{"compound": "Ir₄Rh₄Ni(110) surface", "space_group": "I4/mmm", "system": "11.3 Å film", "method": "PBEsol", "WF [eV]": 5.34}
{"compound": "gamma-Si₃N₄", "method": "G0W0+BSE", "refractive index n at 589 nm with electron-hole interaction": 2.228, "lab value": "Si3N4 (amorphous, noncrystalline): refractive index 2.022 (at 619.9 nm)"}
{"compound": "Cd3Al2GaBi3Te3", "space_group": "Cm", "method": "HISS", "mh* (harmonic average over directions) [mₑ]": 0.070, "mixing enthalpy with respect to R3m CdAlBiTe and R3m CdGaBiTe [meV per atom]": 1.269}
{"compound": "CaZn3Ge2", "space_group": "C2/m", "method": "PET-OMAD-S (machine-learned potential)", "incompressibility [GPa]": 62}
{"compound": "HfRh₆SiP₃", "space_group": "P6̄", "system": "C substitutional on P (C_P), 16.7% C", "method": "PBEsol", "density of states within about 0.4 eV of the Fermi energy [states/eV per atom]": 0.452}
{"compound": "NbW₃Se₄Te₄", "space_group": "P3m1", "system": "neutral missing Te atom (V_Te) (site 3 of 4), 36-atom cell", "method": "r2SCAN+rVV10", "mean radial shift ⟨Δr⟩ of the defect's first neighbours (negative if inward) [Å]": 0.210, "maximum atomic displacement in the host lattice [Å]": 0.576}
{"compound": "Sr2Na4SeS3", "space_group": "Cm", "method": "DD-r2SCANH", "calculated E_gap [eV]": 4.74}
{"compound": "Cd₅S₂SeTe₂(010) surface", "space_group": "Cm", "system": "6.5 Å film", "method": "PBEsol", "E_vac − E_CBM [eV]": 3.98}
{"compound": "NaMn₃O₆(010) surface", "space_group": "C2/m", "system": "12.6 Å film", "method": "PBEsol", "WF [eV]": 4.58}
{"compound": "Mg₅Bi(101̄0) surface", "space_group": "P6̄2m", "system": "9.6 Å film", "method": "HSE06", "WF [eV]": 3.46}
{"compound": "LaPdCuSn₂(010) surface", "space_group": "P2₁/m", "system": "13.4 Å film", "method": "r2SCAN", "surface energy [J/m²]": 1.05}
{"compound": "CoPtNi3Al3", "space_group": "P4mm", "system": "neutral Co vacancy, 32-atom cell, from the pure elements", "method": "BEEF-vdW", "remark": "doubtful: it includes the strain energy of another functional's geometry", "formation energy [eV]": 1.23}